First-principles data

the gas-phase protolysis SiF2(CH3)2 + HF → SiF3CH3 + CH4
functional: ωB97X-D3(BJ)
length of the reacting Si–C bond in the first reactant: 1.85 Å
Mayer bond order in reactant 1 of the Si–C bond involved in the reaction: 1.15
Hirshfeld charge of Si in the first reactant: 0.52 e
d(H–F) of the reacting bond in the second reactant: 0.93 Å
H-F Mayer BO (reacting bond, reactant 2): 0.97

gas-phase formation of Si(CH3)3(OCH3) and CH4 from Si(CH3)4 and CH3OH by protonolysis
functional: ωB97X-D3(BJ)
length of the reacting Si–C bond in the first reactant: 1.88 Å
Mayer bond order in reactant 1 of the Si–C bond involved in the reaction: 1.12
Hirshfeld charge of Si in the first reactant: 0.39 e
d(H–O) of the reacting bond in the second reactant: 0.96 Å
H-O Mayer BO (reacting bond, reactant 2): 0.98

transition state of the gas-phase ligand exchange Al(CH3CH(CH3)O)(CH3)2 + SiCl(CH3)3 → Al(CH3CH(CH3)O)(CH3)Cl + Si(CH3)4, singlet path
functional: ωB97X-D3(BJ)
Si···C separation in the nascent bond: 2.55 Å
Mayer bond order of the forming Si-C bond: 0.34

the first transition state in the aqueous cleavage of the Si-C bond of SiF3-CH2NH2 (a cluster model of a low-k film, as made or after a plasma) by acid hydrolysis with H3O⁺, 3 further explicit waters, etchant at 1 mol/L, associative path; at this point: 2 Si-O bonds form
functional: B3LYP-D4/C-PCM
Si(central)–C(leaving) bond length: 1.893 Å
absolute value of the imaginary frequency: 92 cm-1

first transition state in the aqueous cleavage of the Si-C bond of Si(OH)-CH2 at a corner of the cage Si4(CH2)6, whose other corners bear H (a cluster model of SiC) by OH⁻, 3 further explicit waters, etchant at 1 mol/L, associative path; at this point: Si-O forms
functional: B3LYP-D4/C-PCM
Si(central)–C(leaving) bond length: 1.887 Å
absolute value of the imaginary frequency: 157 cm-1
interatomic distance r(Si-O) for the developing bond: 2.308 Å
attack angle relative to the bond to the leaving group: 85 °

an intermediate of the gas-phase reaction Ru(C2H5)Cp(CO)2 + Si(OH)3(Si(OH)3) → Ru(Si(OH)3)(C2H5)(CO)2 + Si(OH)3(cyclo[CHCHCHCHCH]), singlet, whose only reacting bonds are the old Ru-C and the new Ru-Si; second reactant: a molecular model of an oxygen vacancy, which is an Si-Si bond; surface modeled: silica
functional: ωB97X-D3(BJ)
Si–C separation for the bond created by the reaction: 2.98 Å
bond order (Mayer) of the Si–C bond formed on going from reactants to products: 0.05

second transition state in the aqueous cleavage of the Si-C bond of Si(OH)2F-CH2SiH3 (a cluster model of SiC or SiCO) by HF with H3O⁺, 3 further explicit waters, etchant at 1 mol/L, its parts already together, associative path; at this point: Si-C breaks and H transfer
functional: B3LYP-D4/C-PCM
Si(central)–C(leaving) bond length: 2.004 Å
absolute value of the imaginary frequency: 442 cm-1

the second transition state in the aqueous cleavage of the Si-C bond of SiF3-C2H5 (a cluster model of a low-k film, as made or after a plasma) by acid hydrolysis with H3O⁺, 3 further explicit waters, etchant at 1 mol/L, associative path; at this point: Si-O forms, Si-C breaks and 3 H transfers
functional: B3LYP-D4/C-PCM
Si(central)–C(leaving) bond length: 2.028 Å
absolute value of the imaginary frequency: 1234 cm-1
interatomic distance r(Si-O) for the developing bond: 3.033 Å
attack angle relative to the bond to the leaving group: 59 °

the reactant complex of the gas-phase ligand exchange SiHCl(CH3)2 + AlH3 → SiH2ClCH3 + AlH2(CH3), singlet
functional: ωB97X-D3(BJ)
silicon–carbon distance for the bond that the reaction cleaves: 1.85 Å
Si-C MBO (bond broken on reaction): 1.17
aluminum–hydrogen distance for the bond that the reaction cleaves: 1.60 Å
Al-H MBO (bond broken on reaction): 0.93
Si–H separation for the bond created by the reaction: 3.33 Å
bond order (Mayer) of the Si–H bond formed on going from reactants to products: 0.00

the first transition state in the aqueous cleavage of the Si-C bond of Si(CH3)(OH)2-CH3 (a cluster model of a low-k organosilicate) by acid hydrolysis with H3O⁺, 3 further explicit waters, etchant at 1 mol/L, dissociative path; at this point: Si-C breaks and H transfer
functional: B3LYP-D4/C-PCM
Si(central)–C(leaving) bond length: 2.009 Å
absolute value of the imaginary frequency: 944 cm-1

the reactant complex of the gas-phase reaction HfCp2Cl2 + cyclo[OSiH2OSiH2] → Hf(OSiH2OSiH2(cyclo[CHCHCHCHCH]))CpCl2, singlet; second reactant: a molecular model of a siloxane ring of two Si; surface modeled: silica
functional: ωB97X-D3(BJ)
Si–C separation for the bond created by the reaction: 4.16 Å
bond order (Mayer) of the Si–C bond formed on going from reactants to products: 0.00

the transition state of the gas-phase ligand exchange Pt(CH2CHCH2)2 + SiH3N(CH3)2 → Pt(CH2CHCH2)(N(CH3)2) + SiH3CH2CHCH2, singlet path, step 1 of 2
functional: ωB97X-D3(BJ)
Si–C separation for the bond created by the reaction: 2.05 Å
bond order (Mayer) of the Si–C bond formed on going from reactants to products: 0.77

intermediate in the aqueous cleavage of the Si-C bond of Si(CH3)(OH)2-CH3 (a cluster model of a low-k organosilicate) by HF, 3 further explicit waters, etchant at 1 mol/L, dissociative path; at this point: with the bond broken and nothing in its place
functional: B3LYP-D4/C-PCM
Si(central)–C(leaving) bond length: 3.222 Å

transition state of the gas-phase reaction HfCp2Cl2 + SiH(OSiH3)3 → HfHCpCl2 + Si(OSiH3)3(cyclo[CHCHCHCHCH]), singlet path; second reactant: a molecular model of a hydride; surface modeled: silica
functional: ωB97X-D3(BJ)
Si···C separation in the nascent bond: 2.10 Å
Mayer bond order of the forming Si-C bond: 0.66

the second transition state in the aqueous cleavage of the Si-C bond of SiH-CH2 at a corner of the cage Si4(CH2)6, whose other corners bear H (a cluster model of SiC) by HF, 3 further explicit waters, etchant at 1 mol/L, direct path with no adduct; at this point: Si-F forms and Si-C breaks
functional: B3LYP-D4/C-PCM
Si(central)–C(leaving) bond length: 2.702 Å
absolute value of the imaginary frequency: 113 cm-1
interatomic distance r(Si-F) for the developing bond: 2.636 Å
attack angle relative to the bond to the leaving group: 70 °

first transition state in the aqueous cleavage of the Si-C bond of Si(OH)3-C6H5 (a cluster model of a low-k film, as made or after a plasma) by acid hydrolysis with H3O⁺, 3 further explicit waters, etchant at 1 mol/L, direct path with no adduct; at this point: H transfer
functional: B3LYP-D4/C-PCM
Si(central)–C(leaving) bond length: 1.925 Å
absolute value of the imaginary frequency: 640 cm-1

transition state for the gas-phase protolysis reaction SiH2(CH3)2 + H2 → SiH3CH3 + CH4, singlet path
functional: ωB97X-D3(BJ)
r(Si–C) for the bond being broken: 2.18 Å
Si-C Mayer bond order (breaking bond): 0.56
H···H distance (breaking bond): 1.14 Å
breaking H···H Mayer bond order: 0.34
Si···H separation in the nascent bond: 1.74 Å
Mayer bond order of the forming Si-H bond: 0.45

the first transition state in the aqueous cleavage of the Si-C bond of Si(OH)3-CH3 (a cluster model of a low-k organosilicate) by F⁻, 6 further explicit waters, etchant at 1 mol/L, associative path; at this point: Si-F forms
functional: B3LYP-D4/C-PCM
Si(central)–C(leaving) bond length: 1.862 Å
absolute value of the imaginary frequency: 137 cm-1
interatomic distance r(Si-F) for the developing bond: 2.218 Å
attack angle relative to the bond to the leaving group: 83 °

the intermediate in the aqueous cleavage of the Si-C bond of SiF3-CF3 (a cluster model of a low-k film, as made or after a plasma) by HF, 3 further explicit waters, etchant at 1 mol/L, associative path; at this point: adduct
functional: B3LYP-D4/C-PCM
Si(central)–C(leaving) bond length: 1.970 Å

second transition state in the aqueous cleavage of the Si-C bond of Si(OSiH3)(OH)2-CH3 (a cluster model of a low-k organosilicate) by water (helped by NH3), 3 further explicit waters, etchant at 1 mol/L, associative path; at this point: Si-C breaks and H transfer
functional: B3LYP-D4/C-PCM
Si(central)–C(leaving) bond length: 2.602 Å
absolute value of the imaginary frequency: 820 cm-1